Computed values

Crystal, Symmetry, Case, Theory, Remark, Result, lab value
AlGaN2, P-3m1, -, DFT-LDA, -, CBM effective mass 0.34 mₑ, -
HfZrPt2Pd4, "P4/mmm, #123", "+1.6% biaxial strain in the (110) plane, other dimensions held", DFT (r2SCAN), -, ΔE vs. the undeformed cell 11.27 meV atom⁻¹; average in-plane stress (σxx + σyy)/2 (tensile > 0) 6.770 GPa, -
L12 PtNi3, Pm-3m, spins alternating (111) planes, HSEsol, -, magnetization M 0.00 μB/atom, "PtNi3 (Cu3Au type (L1_2), ordered, Pm-3m): saturation moment per atom 0.38 μB (annealed, ordered; extrapolated to 0 K)"
Al6N5Sb, R3, -, vdW-DF2, -, CBM effective mass 0.20 mₑ, -
PbCoS2, P4/nmm, -, WC, -, magnetization M 0.12 μB/atom, -
NbRh5, "Cmmm, #65", -1.6% biaxial strain in the (010) plane, DFT (PBEsol), -, computed bandgap 0.00 eV, -
Sc2CuIn3, "P3m1, #156", -, PET-OMAD-S (machine-learned potential), without LO-TO splitting, highest Γ-point phonon frequency 220 cm^-1, -
SrP, "C2/m, #12", -, DFT-LDA, doubtful: it includes the strain energy of another functional's geometry, E_form -0.89 eV per atom, -